Calculated properties

PBEsol gives the band of the Hf-O stretch of OH bonded to Hf (mixed with the bend of OH bonded to Hf; the 3rd highest in wavenumber of 3 such; 2 modes per cell) at the reacting site before the step Hf-O-H* + SiH(NMe2)3 → Hf-O-SiH(NMe2)2* + HNMe2 (earlier: HfCl4 binds at O-H and loses Cl as HCl, then H2O replaces the grafted group's Cl with OH, releasing HCl (three times)) on Q³ α-cristobalite SiO2(101) surface (4.9 SiOH nm⁻²) (cell area 1.6 nm²) (remark: such values missed their lab check in r2SCAN+rVV10) an intensity-weighted band center in the harmonic approximation of 532 cm^-1.
r²SCAN+rVV10 predicts that Gd-substituted wurtzite GaN (33.3% cation-site substitution) ((0001) film with ε_xx = ε_yy = +1% in the film plane, one Ga32Gd16N48 SQS supercell, all dipoles reversed together via the layered hexagonal structure) (remark: not checked against measurements) has a transition-state energy for polarization switching, relative to the initial polar state of 316.4 meV per formula unit and an E_reversed − E_initial (dopants fixed in place) of 0.3 meV per formula unit.